Calculated properties

Sr$_8$RuIr$_3$ [Pm$\bar{3}$m], +2% [111] uniaxial strain | WC | density of states within about 0.4 eV of the Fermi energy: 0.767 states/eV per atom
Cd$_2$Mg$_5$Te$_7$ [R3m] | HSE | calculated direct gap E$_g$,dir: 2.521 eV